Relaxed structures from a DFT study of these cases:
- the Co-B pair (Co on Cu's site and interstitial B) in Cu (Fm-3m); 108-site supercell
- Co on Cu's site in Cu (Fm-3m); 108-site supercell
- interstitial B in Cu (Fm-3m); 108-site supercell

They can include metastable forms, forms that only their symmetry keeps from distorting, and reference structures, such as a clean host or a free molecule. Many lattices were held, and may come from another functional. Learned potentials proposed many of the starting structures, and made any amorphous part.

A supercell with Co in place of Cu and interstitial B (1 B, 1 Co and 107 Cu atoms, net moment 1.5 μB), relaxed in r2SCAN:
109
Lattice="0 0 10.7158 10.7158 0 0 0 10.7158 0" pbc="T T T"
B 7.144 0 1.698
Cu 1.786 0 1.783
Cu 5.195 0 1.796
Cu 9.093 0 1.796
Cu 0.032 1.815 1.785
Cu 3.54 1.815 1.785
Cu 7.144 1.949 1.796
Cu 1.786 3.587 1.783
Cu 5.329 3.604 1.785
Cu 8.959 3.604 1.785
Cu 0.015 5.358 1.783
Cu 3.557 5.358 1.783
Cu 7.144 5.358 1.783
Cu 1.786 7.129 1.783
Cu 5.329 7.112 1.785
Cu 8.959 7.112 1.785
Cu 7.144 8.767 1.796
Cu 0.032 8.901 1.785
Cu 3.54 8.901 1.785
Cu 0.031 0 3.598
Cu 3.541 0 3.598
Cu 1.786 1.799 3.584
Cu 5.342 1.802 3.584
Cu 8.946 1.802 3.584
Cu 0.007 3.579 3.578
Cu 3.565 3.579 3.578
Cu 7.144 3.603 3.598
Cu 1.786 5.358 3.578
Cu 5.345 5.358 3.584
Cu 8.943 5.358 3.584
Cu 0.007 7.137 3.578
Cu 3.565 7.137 3.578
Cu 7.144 7.113 3.598
Cu 1.786 8.917 3.584
Cu 5.342 8.914 3.584
Cu 8.946 8.914 3.584
Cu 7.144 0 3.67
Cu 1.786 0 5.371
Cu 5.34 0 5.376
Cu 8.947 0 5.376
Cu 0.006 1.793 5.364
Cu 3.566 1.793 5.364
Cu 7.144 1.804 5.376
Cu 1.786 3.578 5.363
Cu 5.351 3.578 5.364
Cu 8.937 3.578 5.364
Cu 0.006 5.358 5.363
Cu 3.566 5.358 5.363
Cu 7.144 5.358 5.371
Cu 1.786 7.138 5.363
Cu 5.351 7.138 5.364
Cu 8.937 7.138 5.364
Cu 0.006 8.923 5.364
Cu 3.566 8.923 5.364
Cu 7.144 8.912 5.376
Cu 0.012 0 7.14
Cu 3.56 0 7.14
Cu 7.144 0 7.145
Cu 1.786 1.794 7.142
Cu 5.348 1.796 7.142
Cu 8.94 1.796 7.142
Cu 0.005 3.577 7.143
Cu 3.567 3.577 7.143
Cu 7.144 3.584 7.14
Cu 1.786 5.358 7.143
Cu 5.35 5.358 7.142
Cu 8.938 5.358 7.142
Cu 0.005 7.138 7.143
Cu 3.567 7.138 7.143
Cu 7.144 7.132 7.14
Cu 1.786 8.922 7.142
Cu 5.348 8.92 7.142
Cu 8.94 8.92 7.142
Cu 1.786 0 8.914
Cu 5.333 0 8.905
Cu 8.954 0 8.905
Cu 0.007 1.793 8.921
Cu 3.565 1.793 8.921
Cu 7.144 1.81 8.905
Cu 1.786 3.578 8.923
Cu 5.351 3.579 8.921
Cu 8.937 3.579 8.921
Cu 0.006 5.358 8.923
Cu 3.566 5.358 8.923
Cu 7.144 5.358 8.914
Cu 1.786 7.138 8.923
Cu 5.351 7.137 8.921
Cu 8.937 7.137 8.921
Cu 0.007 8.923 8.921
Cu 3.565 8.923 8.921
Cu 7.144 8.905 8.905
Co 7.144 0 10.581
Cu 0.025 0 10.69
Cu 3.547 0 10.69
Cu 1.786 1.797 10.702
Cu 5.35 1.794 10.703
Cu 8.937 1.794 10.703
Cu 0.005 3.576 10.706
Cu 3.567 3.576 10.706
Cu 7.144 3.597 10.69
Cu 1.786 5.358 10.704
Cu 5.347 5.358 10.702
Cu 8.941 5.358 10.702
Cu 0.005 7.139 10.706
Cu 3.567 7.139 10.706
Cu 7.144 7.119 10.69
Cu 1.786 8.919 10.702
Cu 5.35 8.922 10.703
Cu 8.937 8.922 10.703

A supercell with Co in place of Cu and interstitial B (1 B, 1 Co and 107 Cu atoms, net moment 2.1 μB), relaxed in r2SCAN:
109
Lattice="0 0 10.7158 10.7158 0 0 0 10.7158 0" pbc="T T T"
Co 7.143 0.001 -0.001
Cu 1.813 0.023 1.786
Cu 5.324 0.027 1.789
Cu 8.944 0.173 1.8
Cu 0.034 1.823 1.788
Cu 3.569 1.801 1.784
Cu 7.117 1.82 1.789
Cu 1.802 3.574 1.784
Cu 5.343 3.575 1.784
Cu 8.932 3.573 1.788
Cu 0.028 5.329 1.787
Cu 3.57 5.342 1.784
Cu 7.121 5.331 1.786
Cu 8.937 7.001 1.793
Cu 1.815 7.116 1.787
Cu 5.321 7.11 1.788
Cu 0.143 8.923 1.793
Cu 3.571 8.928 1.788
Cu 6.971 8.916 1.8
B 8.908 8.951 1.764
Cu 0.014 0.013 3.586
Cu 3.57 0.014 3.585
Cu 7.135 0.009 3.578
Cu 1.793 1.793 3.579
Cu 5.351 1.793 3.578
Cu 8.932 1.823 3.606
Cu 0.014 3.573 3.586
Cu 3.572 3.572 3.58
Cu 7.129 3.574 3.585
Cu 1.794 5.35 3.58
Cu 8.931 5.329 3.599
Cu 5.35 5.351 3.579
Cu 0.018 7.126 3.59
Cu 3.571 7.13 3.586
Cu 7.131 7.13 3.586
Cu 1.815 8.929 3.599
Cu 5.321 8.928 3.606
Cu 8.937 8.923 3.715
Cu 1.792 0.009 5.364
Cu 5.353 0.008 5.362
Cu 8.93 0.023 5.385
Cu 0.007 1.793 5.365
Cu 3.571 1.793 5.363
Cu 7.136 1.791 5.362
Cu 1.792 3.572 5.364
Cu 5.35 3.573 5.363
Cu 8.928 3.574 5.374
Cu 0.008 5.35 5.366
Cu 3.572 5.352 5.364
Cu 7.135 5.352 5.364
Cu 1.794 7.136 5.366
Cu 5.35 7.137 5.365
Cu 8.931 7.116 5.387
Cu 0.028 8.929 5.387
Cu 3.57 8.932 5.374
Cu 7.121 8.93 5.385
Cu 0.013 0.014 7.142
Cu 3.571 0.012 7.143
Cu 7.131 0.013 7.145
Cu 1.791 1.793 7.143
Cu 5.35 1.794 7.142
Cu 8.928 1.801 7.141
Cu 0.008 3.572 7.144
Cu 3.571 3.572 7.143
Cu 7.132 3.573 7.143
Cu 8.928 5.342 7.142
Cu 1.792 5.352 7.144
Cu 5.35 5.353 7.143
Cu 0.014 7.13 7.142
Cu 3.572 7.136 7.144
Cu 7.129 7.131 7.142
Cu 1.802 8.932 7.142
Cu 5.343 8.932 7.141
Cu 8.932 8.928 7.143
Cu 1.79 0.008 8.925
Cu 5.351 0.007 8.923
Cu 8.933 0.027 8.896
Cu 0.006 1.793 8.923
Cu 3.57 1.794 8.922
Cu 7.137 1.792 8.923
Cu 1.791 3.573 8.922
Cu 5.35 3.574 8.922
Cu 8.928 3.575 8.915
Cu 0.007 5.351 8.922
Cu 3.571 5.353 8.922
Cu 7.136 5.354 8.925
Cu 1.793 7.137 8.922
Cu 5.351 7.138 8.923
Cu 8.932 7.11 8.893
Cu 0.034 8.928 8.893
Cu 3.569 8.932 8.915
Cu 7.117 8.927 8.896
Cu 8.944 8.916 10.543
Cu 0.006 0.009 10.707
Cu 3.573 0.013 10.703
Cu 1.79 1.791 10.707
Cu 5.351 1.792 10.708
Cu 8.933 1.82 10.689
Cu 0.013 3.574 10.701
Cu 3.571 3.573 10.703
Cu 7.131 3.571 10.703
Cu 8.93 5.331 10.693
Cu 1.792 5.352 10.707
Cu 5.353 5.354 10.707
Cu 0.014 7.13 10.703
Cu 3.57 7.131 10.701
Cu 7.135 7.138 10.707
Cu 1.813 8.93 10.693
Cu 5.324 8.927 10.689

A supercell with Co in place of Cu and interstitial B (1 B, 1 Co and 107 Cu atoms, net moment 2.1 μB), relaxed in r2SCAN:
109
Lattice="0 0 10.7158 10.7158 0 0 0 10.7158 0" pbc="T T T"
Co 7.174 0 0.024
Cu 10.684 0 0.03
Cu 1.777 1.796 0.012
Cu 5.365 1.799 0.011
Cu 8.934 1.801 0.014
Cu 3.571 3.603 0.028
Cu 7.15 3.576 0.008
Cu 10.712 3.579 0.007
Cu 1.772 5.358 0.014
Cu 5.372 5.358 0.014
Cu 8.93 5.358 0.01
Cu 3.571 7.113 0.028
Cu 7.15 7.14 0.008
Cu 10.712 7.137 0.007
Cu 1.777 8.92 0.012
Cu 5.365 8.917 0.011
Cu 8.934 8.914 0.014
Cu 3.578 0 0.158
Cu 1.76 0 1.817
Cu 5.385 0 1.822
Cu 8.933 0 1.807
Cu 3.571 1.814 1.819
Cu 7.15 1.796 1.796
Cu 10.712 1.794 1.793
Cu 1.779 3.578 1.792
Cu 5.364 3.579 1.794
Cu 8.931 3.579 1.793
Cu 3.571 5.358 1.801
Cu 7.15 5.358 1.793
Cu 10.71 5.358 1.793
Cu 1.779 7.137 1.792
Cu 5.364 7.136 1.794
Cu 8.931 7.136 1.793
Cu 3.571 8.902 1.819
Cu 7.15 8.92 1.796
Cu 10.712 8.922 1.793
Cu 3.572 0 3.574
Cu 7.158 0 3.573
Cu 10.703 0 3.574
Cu 1.773 1.8 3.573
Cu 5.37 1.801 3.575
Cu 8.931 1.797 3.574
Cu 3.571 3.587 3.572
Cu 7.151 3.579 3.573
Cu 10.71 3.578 3.572
Cu 1.776 5.358 3.572
Cu 5.368 5.358 3.572
Cu 8.931 5.358 3.573
Cu 3.571 7.129 3.572
Cu 7.151 7.137 3.573
Cu 10.71 7.137 3.572
Cu 1.773 8.916 3.573
Cu 5.37 8.915 3.575
Cu 8.931 8.918 3.574
Cu 1.759 0 5.328
Cu 5.385 0 5.33
Cu 8.93 0 5.343
Cu 3.571 1.814 5.327
Cu 3.572 5.358 5.342
Cu 3.571 8.902 5.327
Cu 7.15 1.793 5.353
Cu 10.711 1.794 5.352
Cu 1.779 3.579 5.351
Cu 5.365 3.579 5.352
Cu 8.931 3.579 5.352
Cu 7.151 5.358 5.352
Cu 10.71 5.358 5.351
Cu 1.779 7.137 5.351
Cu 5.365 7.137 5.352
Cu 8.931 7.137 5.352
Cu 7.15 8.923 5.353
Cu 10.711 8.922 5.352
Cu 3.571 0 6.988
Cu 7.176 0 7.119
Cu 10.689 0 7.115
Cu 1.775 1.798 7.132
Cu 5.367 1.799 7.131
Cu 8.932 1.801 7.129
Cu 3.572 3.604 7.115
Cu 7.15 3.579 7.136
Cu 10.71 3.579 7.136
Cu 1.773 5.358 7.13
Cu 5.372 5.358 7.13
Cu 8.93 5.358 7.134
Cu 3.572 7.112 7.115
Cu 7.15 7.137 7.136
Cu 10.71 7.137 7.136
Cu 1.775 8.917 7.132
Cu 5.367 8.917 7.131
Cu 8.932 8.915 7.129
Cu 1.626 0 8.932
B 3.566 0 8.931
Cu 5.507 0 8.921
Cu 8.938 0 8.927
Cu 7.175 1.813 8.928
Cu 10.688 1.815 8.928
Cu 3.57 1.945 8.928
Cu 1.758 3.604 8.929
Cu 5.385 3.603 8.929
Cu 8.931 3.587 8.929
Cu 3.572 5.358 8.93
Cu 7.158 5.358 8.931
Cu 10.701 5.358 8.93
Cu 1.758 7.112 8.929
Cu 5.385 7.113 8.929
Cu 8.931 7.128 8.929
Cu 3.57 8.771 8.928
Cu 7.175 8.903 8.928
Cu 10.688 8.9 8.928
